DFT results

At the HSE06-D3(BJ)//r²SCAN+rVV10 level, the etch step (*Si)(*SiH)SiF2 + HCl(g) → (*SiH)SiClF2 + *SiH (HCl breaking the Si-Si back bond; once the site has reacted with 1 HF) on hydrogen-terminated silicon (110) with one Si-H bond per top-layer atom (A_cell = 1.25 nm²) (remark: r2SCAN+rVV10 missed its lab check on barriers) shows an activation barrier relative to the adsorbed reactants of 1.89 eV, an E(TS) − E(separated reactants) of 1.65 eV and a reverse barrier of 3.03 eV.

At the ωB97M-V//r²SCAN+rVV10 level, the reaction O-H* + O-Si(nPr)(OMe)2* → (O)2Si(nPr)(OMe)* + MeOH (later ligand exchange; following O-H* + Si(nPr)(OMe)3 → O-Si(nPr)(OMe)2* + MeOH; the grafted Si is bonded to one O of the surface) on amorphous SiO₂ surface with an OH density of 4.1 nm⁻² (in-plane supercell area 1.45 nm²) (remark: r2SCAN+rVV10 missed its lab check on barriers; one patch of a glass that a learned potential made; the saddle covers only part of the step) shows an activation energy E_a of 1.42 eV and an E_a,rev (from adsorbed products) of 1.06 eV.

According to rev-vdW-DF2//r²SCAN+rVV10, the etch step (*Si)SiCl3 + H(g) → *Si• + SiHCl3(g) (H• breaking the last Si-Si back bond; once the site has reacted with 2 Cl2) on Si₀.₅Ge₀.₅(100)(2×1) with one Cl per dimer atom (1.22 nm² slab cell) (remark: r2SCAN+rVV10 missed its lab check on barriers; includes the strain of a crowded layer; one random arrangement of the alloy; semilocal DFT tends to lower or remove radicals' barriers; the saddle covers only part of the step) has an activation barrier relative to the adsorbed state of 0.29 eV, an energy of the transition state relative to the isolated reactants of 0.22 eV and a largest cumulative energy rise from any state to a later one on the reaction and desorption pathway of 0.29 eV.